Computed values

formula	space group	system	theory	remark	result
Ru(CH3)(CO)_ads on ruthenium (0001)	-	-	RPBE//rev-vdW-DF2	the same calculation in rev-vdW-DF2 missed its lab check; some starts fell apart, so it may be short-lived	formation energy referenced to solid Ru and gas-phase CH4, H2O and H2 2.85 eV
SiOCH, modeled as methylated amorphous SiO2 with 2.8 Si-CH3 and 1.4 OH per nm²	-	tricarbonyl(trimethylenemethane)ruthenium adsorbed on a full inhibitor layer of (dimethylamino)dimethyl(3,3,3-trifluoropropyl)silane (bound by SiMe2(C2H4CF3)(NMe2) + H* → SiC5H10F3* + C2H7N; 0.7 per nm²), 1.45 nm² cell	transition-state theory on HSE06-D3(BJ)//r2SCAN+rVV10	not checked against measurements; one patch of a glass that a learned potential made; the slab may have a lower form; with estimated vibrations	activation energy of non-dissociative desorption at 250 °C (Arrhenius) 0.52 eV; log10(k_des/s⁻¹) for molecular desorption at 150 °C 11.4; log10(k_des/s⁻¹) for molecular desorption at 250 °C 12.6
the reaction C2H2* → 2 CH* on Rh(111) precovered with 6.0 CO per nm²	-	1.01 nm² cell	optB88-vdW//rev-vdW-DF2	the same calculation in rev-vdW-DF2 missed its lab check on clean surfaces' barriers; any barrier to entering the layer is left out	energy of the activated complex relative to the reactant in the gas phase -1.95 eV
am-InGaZnO4	-	Ga atom (bonded to 4 O; 3.60 Å from the defect) at an O vacancy (charge +2; the missing O was bonded to 1 Ga and 2 Zn; nearest metals Zn at 2.6 Å, Zn at 2.8 Å, Zn at 2.9 Å, Ga at 2.9 Å and Ga at 3.5 Å)	LAK on r2SCAN geometries	such values missed their lab check; a learned potential made the glass; the sign means little, as η is near 1	⁷¹Ga NMR quadrupolar coupling parameter C_Q 19.7 MHz
Al(CH3CH(CH2)CH3)3 adsorbed on Al/Ni-terminated NiAl(110) precovered with 7.3 CO per nm²	-	1.64 nm² cell	rev-vdW-DF2	it may split as it lands	longest intra-adsorbate Al-C bond length 2.00 Å; maximum C–C bond distance in the adsorbate 1.54 Å
CH3CH2CH2CH on the Si/Ti-terminated C54 TiSi2(131) surface (a < b < c setting)	-	-	RPBE//rev-vdW-DF2	the same calculation in rev-vdW-DF2 missed its lab check	ΔE_f [CH4(g)/H2(g) reference] 3.21 eV
C54 TiSi2(001) under a thin melt-quenched Si3N4 layer	-	layer of 49 atoms per nm², mean of 2 samples, 157 Å² surface cell, with a the shortest axis and c the longest	r2SCAN + Boltzmann transport	this method missed its lab check on pure metals; a learned potential made the layer; the bare face reconstructs in this cell	non-specularity 1 − p of electron scattering (0 if specular) 0.806; thickness-normalized surface resistivity contribution, Δρ·t per surface, thick film, current-direction average 13.24 μΩ cm nm; surface-scattering contribution to the resistivity–thickness product per surface, thick-film limit, current along [100] 14.70 μΩ cm nm; surface-scattering contribution to the resistivity–thickness product per surface, thick-film limit, current along [010] 11.77 μΩ cm nm
the reaction AlClI* → AlCl* + I* on Al-terminated Al3Ti(110)	-	-	harmonic transition-state theory on r2SCAN+rVV10//rev-vdW-DF2	the same calculation in rev-vdW-DF2 missed its lab check on barriers	log10 of the forward rate constant in s⁻¹ at 200 °C 10.4; log10 of the forward rate constant in s⁻¹ at 300 °C 10.8; log10 of the forward rate constant in s⁻¹ at 400 °C 11.0; log10 of the reverse rate constant in s⁻¹ at 300 °C, per site at unit coverages 12.4
the aqueous equilibrium [Cr(H2O)6]³⁺ + NH2OH ⇌ [Cr(NH2OH)(H2O)5]³⁺ + H2O	-	ligand, in any protonation state: hydroxylamine	ωB97M-V/C-PCM//B3LYP-D4 with no outer waters	the same calculation in ωB97M-V/SMD missed its lab check	decadic logarithm of the complexation constant at 25 °C 9.6
the gas-phase dissociative ionization e⁻ + CoCp(CO) → Co(CO)⁺ + Cp + 2 e⁻	-	-	ωB97M-V//ωB97X-D3(BJ)	not checked against measurements; unsure, as CCSD(T) disagrees	thermochemical threshold at 0 K 10.43 eV
formation of CH3* and CN* from CH3NC* on the Mo/N-terminated (001) facet of β-phase Mo2N	-	-	rev-vdW-DF2	not checked against measurements	reaction energy E_rxn, non-interacting separate adsorbates -0.23 eV
the gas-phase silylation Ru(EtCp)2 + SiH4 → Ru(EtCp)(SiH3) + EtCpH	-	EtCpH: 1-ethylcyclopentadiene	ωB97X-D3(BJ)	-	new Ru–Si bond length in the first product 2.24 Å; Mayer bond index for the Ru-Si bond formed in the first product 1.09; Hirshfeld charge of Ru in the first product 0.20 e; H-C bond length in the second product (bond formed by the reaction) 1.11 Å; H–C Mayer bond order in the second product (new bond) 0.92
Mo(100) surface carrying 5.1 adsorbed nitrogen atoms per nm², with no termination before adsorption	-	reaction N(g) → N(surface), 0.79 nm² cell	RPBE//r2SCAN+rVV10	r2SCAN+rVV10 missed its lab check; r2SCAN+rVV10's magnetism here may be an artefact	mean differential reaction energy over the range from zero to this coverage -7.19 eV
gaseous CI2	-	name: diiodomethylene	ωB97M-V//ωB97X-D3(BJ)	-	lowest-energy spin multiplicity 1
chd adsorbed on Si-terminated tetragonal WSi2(112)	-	chd: 1,3-cyclohexadiene	detailed balance with unit sticking on optB88-vdW//rev-vdW-DF2	the same calculation in rev-vdW-DF2 missed its lab check on binding energies	common logarithm of the desorption rate coefficient k_des in s⁻¹ at 200 °C -3.5; common logarithm of the desorption rate coefficient k_des in s⁻¹ at 300 °C 0.3; common logarithm of the desorption rate coefficient k_des in s⁻¹ at 400 °C 2.9
β-Ga2O3	C2/m, #12	C replacing O (CO), on the O site with 3 Ga neighbours at a mean 1.91 Å, net spin 0 μB at charge +2 and 1 μB at charge +1, in a metastable form at charge +1	HSE06 + one-dimensional multiphonon theory	one charge is never the lowest (negative U); the host also self-traps holes; the repulsion is overstated; such values missed their lab check badly, and real capture can be far faster	direct multiphonon hole capture cross-section at 300 K, charge state +1 3e-24 cm²; direct multiphonon hole capture cross-section at 450 K, charge state +1 9.8e-23 cm²; hole capture coefficient C_p at 300 K by direct multiphonon capture, initial charge state +1 1.8e-17 cm³/s; apparent activation energy E_σ for hole capture at charge +1, from the cross-section near 300 K 0.22 eV
gas-phase dissociative ionization e⁻ + SiCpF3 → SiCpF2⁺ (rearranged) + F + 2 e⁻	-	-	B2GP-PLYP-D3(BJ)//ωB97X-D3(BJ)	not checked against measurements	thermochemical threshold at 0 K 13.56 eV
Ti_3 on NH-terminated TiN(111), NH filling every site of the next N layer	-	lowest form found, including any reaction with the surface	RPBE	the same calculation in r2SCAN+rVV10 missed its lab check; it reacts with the surface, and a lower structure may well be missing; an idealized termination	energy gain per atom on clustering of isolated adatoms (positive if clustering is favorable) 1.25 eV; energy per metal atom referenced to the bulk phase of the metal -1.12 eV; cohesive energy per atom of the adsorbed cluster, including its bonding to the surface, vs. free atoms (positive = bound) 5.93 eV
gaseous GeH2(NH3)	-	name: amminedihydridogermanium	r2SCAN-D4//ωB97X-D3(BJ)	not checked against measurements	VIE 7.83 eV; adiabatic IE 7.26 eV; adiabatic electron affinity for forming the anion as weakly bound fragments 0.51 eV; anion VDE (anion is a weakly bound complex of fragments) 1.50 eV
amorphous In-Ga-Zn oxide (In:Ga:Zn = 1:1:2)	-	O atom (bonded to 1 In, 1 Ga and 1 Zn at 1.86 to 2.10 Å), defect-free, quenched sample 3	LAK on r2SCAN geometries	such values missed their lab check; a learned potential made the glass	¹⁷O C_Q 4.33 MHz
CoSi	P213	free-standing 1.1 nm thick (100) film, 20 atomic layers, both faces Co/Si-terminated and cut 1.32 Å above the next Co/Si layer	PBEsol on rescaled r2SCAN geometries	functionals differ widely on its moments	max. site magnetic moment 0.23 μB; minimum local magnetic moment (negative if antiparallel to the largest) -0.06 μB; net total of the atom-resolved magnetic moments (20-atom cell) 0.17 μB
amorphous oxide of In and Ga in the atomic ratio 1:2	-	O atom (bonded to 2 In and 1 Ga; 3.30 Å from the defect) at an O vacancy holding two H (charge 0; as two H on metals; the missing O was bonded to 4 Ga; nearest metals Ga at 1.6 Å, Ga at 2.1 Å, Ga at 2.3 Å, Ga at 2.3 Å and Ga at 3.2 Å)	LAK on r2SCAN geometries	such values missed their lab check; a learned potential made the glass	¹⁷O C_Q 4.00 MHz
Si0.5Ge0.5(100)-(2×1), with one H on each dimer atom	-	etch step H2O2(g) → H2O (near the surface, with no covalent bond to it) + O (on the site's own Si and its neighbour Ge), with the surface's Si-Ge (the named bond) parted (the first reaction of H2O2 near the Si-Ge dimer bond of (*Ge)(*GeH)(*Si)SiH), at a site where one Si atom starts bonded to H at 1.49, Si at 2.36, Ge at 2.40, Ge at 2.45 Å, 1.22 nm² cell	HSE06-D3(BJ)//r2SCAN+rVV10	r2SCAN+rVV10 missed its lab check on barriers; another bond may react more easily; one random arrangement of the alloy	E_a from the adsorbed state 1.08 eV; energy of the TS referenced to the separated reactants 0.86 eV; barrier height for the reverse reaction 5.48 eV; overall barrier (largest rise from any state to a later one) 1.08 eV
HfO2:Sn (Pca2₁, Sn on 6.25% of cation sites)	-	(111) film at 0% biaxial strain, one quasi-random Hf30Sn2O64 cell, single domain, axis 1 the long one and 3 along the polarization as counted from fluorite	LDA	not checked against measurements	stiffness tensor element c44 96 GPa; stiffness tensor element c55 97 GPa; stiffness tensor element c66 141 GPa